* t-phase Hf₀.₅Zr₀.₅O₂ (P42/nmc) with 18.8% Eu (cation-site basis) and 4.69% compensating O vacancies (O-site basis), cell and ions relaxed to zero stress, single Hf₁₃Zr₁₃Eu₆O₆₁ SQS cell: GGA-PBEsol (remark: the same calculation in r2SCAN+rVV10 missed its lab check; the tetragonal cell is distorted, and is tetragonal only on average; nearer to cubic than to tetragonal) average clamped static dielectric constant 31.2, lowest principal low-frequency permittivity at constant strain, electronic plus ionic 28.4, second-largest principal static permittivity at constant strain 30.6, largest principal static relative permittivity ε^S 34.6
* ZrO₂ in the monoclinic P21/c phase, Gd substituting on 6.25% of cation sites and F on 3.12% of anion sites, cell and ions relaxed to zero stress, single Zr₃₀Gd₂O₆₂F₂ SQS cell: HSE06 average clamped static dielectric constant 19.2, lowest principal low-frequency permittivity at constant strain, electronic plus ionic 16.2, second-largest principal static permittivity at constant strain 20.1, largest principal static relative permittivity ε^S 21.3